AgCa2As in Fm-3m, no. 225 by PBEsol+SOC (remark: doubtful: the gap is so narrow that the bands may be crossed or inverted) => theoretical minimum direct energy gap 0.073 eV
AlPSe3 in C2/m, no. 12 by AFQMC => E_coh 3.447 eV atom⁻¹